DFT results

Task: estimate the PET-OMat-S (machine-learned potential) result for orthorhombic magnesium dihydride in Pnma.
Answer: energy relative to the rutile phase 92.65 meV per atom